Calculated properties

formula & system & theory & result \\
\hline
gaseous MoH(O)2Cl & - & ωB97X-D3(BJ) & dipole moment 1.49 D \\
free pair of neutral chlorine and rubidium atoms & lowest-energy state found, μ > 0 for Rb(δ+) polarity & scalar-relativistic r2SCAN & dipole moment (1.1 Å apart) 0.55 D; dipole moment (1.2 Å apart) 0.55 D; dipole moment (1.3 Å apart) 0.74 D; dipole moment (1.4 Å apart) -1.13 D; dipole moment (1.5 Å apart) -0.11 D; dipole moment (1.6 Å apart) 0.79 D \\
gaseous Mo(SiH3)2Cl4 & - & ωB97X-D3(BJ) & dipole moment 0.70 D \\
gaseous Ga(guan) & guan: N,N'-diisopropyl-2-dimethylamidoguanidinato & PBE0-D3(BJ) & dipole moment 3.98 D; HOMO energy -5.43 eV; calculated HOMO-LUMO gap 4.74 eV; zero-point energy 759.7 kJ/mol; standard entropy at 298 K 542 J/(mol K); harmonic wavenumber of the strongest infrared band 1524 cm-1 \\
gaseous TaCl4(SMe) & name: tetrachloro(methanethiolato)tantalum & ωB97M-V without VV10//ωB97X-D3(BJ) & dipole moment 2.10 D \\
gaseous AlMeCl2(NCMe) & NCMe: acetonitrile & PBE0-D3(BJ) & dipole moment 9.35 D; HOMO energy -7.65 eV; calculated HOMO-LUMO gap 6.43 eV; zero-point energy 226.1 kJ/mol; standard entropy at 298 K 443 J/(mol K); harmonic wavenumber of the strongest infrared band 518 cm-1 \\
gaseous Ti(NCO)4 & name: tetrakis(isocyanato)titanium & ωB97M-V without VV10//ωB97X-D3(BJ) & dipole moment 0.02 D \\
gaseous HfCp(OMe)2 & name: (cyclopentadienyl)dimethoxohafnium & ωB97M-V without VV10//ωB97X-D3(BJ) & dipole moment 0.23 D \\
gaseous BCl3(NMe3) & name: trichloro(trimethylamine)boron & ωB97M-V without VV10//ωB97X-D3(BJ) & dipole moment 6.58 D \\
gaseous SiH(NMe2)2 & name: bis(dimethylamido)hydridosilicon & ωB97M-V without VV10//ωB97X-D3(BJ) & dipole moment 1.24 D \\
gaseous Mg(SH) & name: (sulfanyl)magnesium & ωB97M-V without VV10//ωB97X-D3(BJ) & dipole moment 3.01 D \\
gaseous SiH(NMe2)3 & - & PBE0-D3(BJ) & dipole moment 0.65 D; HOMO energy -5.84 eV; calculated HOMO-LUMO gap 5.58 eV; zero-point energy 676.4 kJ/mol; standard entropy at 298 K 493 J/(mol K); harmonic wavenumber of the strongest infrared band 2979 cm-1 \\
gaseous SiCl(NMe2)3 & - & PBE0-D3(BJ) & dipole moment 2.27 D; HOMO energy -6.39 eV; calculated HOMO-LUMO gap 6.09 eV; zero-point energy 658.8 kJ/mol; standard entropy at 298 K 533 J/(mol K); harmonic wavenumber of the strongest infrared band 1031 cm-1 \\
gaseous GeEt2 & - & PBE0-D3(BJ) & dipole moment 1.01 D; HOMO energy -5.94 eV; calculated HOMO-LUMO gap 3.78 eV; zero-point energy 336.1 kJ/mol; standard entropy at 298 K 374 J/(mol K); harmonic wavenumber of the strongest infrared band 3034 cm-1 \\
free pair of neutral vanadium and selenium atoms & lowest-energy state found, μ > 0 for Se(δ+) polarity & scalar-relativistic r2SCAN & dipole moment (0.25 Å apart) 1.41 D; dipole moment (0.3 Å apart) 1.57 D; dipole moment (0.35 Å apart) 1.49 D; dipole moment (0.4 Å apart) -0.90 D; dipole moment (0.45 Å apart) -0.91 D; dipole moment (0.5 Å apart) -0.65 D \\
free pair of neutral carbon and potassium atoms & lowest-energy state found, μ > 0 for K(δ+) polarity & scalar-relativistic r2SCAN & dipole moment (1.4 Å apart) 5.69 D; dipole moment (1.5 Å apart) 5.87 D; dipole moment (1.6 Å apart) 6.03 D; dipole moment (1.8 Å apart) 5.44 D; dipole moment (2 Å apart) 6.70 D; dipole moment (2.2 Å apart) 7.67 D \\